Computed values

Formula; Space group; Functional; Result
NdCo9Si2; I41/amd; DFT-r2SCAN; "mean Bader charge (Nd) 1.57 e; mean Bader charge (Co) -0.20 e; mean Bader charge (Si) 0.13 e"
RbFeMo2O8; P-3m1; r2SCAN+U; "mean Bader basin volume (Rb) 25.6 Å³; mean Bader basin volume (Fe) 7.4 Å³; mean Bader basin volume (Mo) 11.5 Å³; mean Bader basin volume (O) 18.1 Å³"
Au2Mg6Pt; Immm; DFT-r2SCAN; "mean Bader basin volume (Mg) 7.5 Å³; mean Bader basin volume (Pt) 49.9 Å³; mean Bader basin volume (Au) 48.2 Å³"
Br5In2Sc; C2/c; r2SCAN+rVV10; "mean Bader basin volume (Sc) 10.4 Å³; mean Bader basin volume (In) 29.6 Å³; mean Bader basin volume (Br) 34.8 Å³"
Ac2CaO6Tc; P21/c; DFT-r2SCAN; volume 14.5 Å³/atom
Ni15Sn4V; P4/mmm; DFT-r2SCAN; formation energy -0.15 eV/atom
Cr4P3; C2/m; DFT-r2SCAN; "plasma frequency 1.39 eV; rms Fermi velocity 1.51 ×10⁵ m/s; resistivity times mean free path 42.3 ×10⁻¹⁶ Ω m²; lowest plasma frequency 1.32 eV; highest plasma frequency 1.52 eV; resistivity times mean free path along best axis 37.0 ×10⁻¹⁶ Ω m²"
Bi3AlSe6; Cmc21; r2SCAN+rVV10; "nearest neighbours (Al–Se) 2.36 Å; nearest neighbours (Bi–Se) 2.85 Å"
Al3Au4Ba2Mg; P-4m2; DFT-r2SCAN; formation energy -0.64 eV/atom
AgBa2F12Ni3; C2/m; r2SCAN+U; density 5.12 g/cm³
C3N3P2Ti8; P-3m1; DFT-r2SCAN; "permittivity at 633 nm (ε1) -5.9; permittivity at 633 nm (ε2) 15"
Ni3Te4Se2; C2/m; DFT-r2SCAN; "absorption of a small sphere in water (400 to 700 nm) 17 μm²/μm³; absorption of a small sphere in water (700 to 1350 nm) 4.3 μm²/μm³"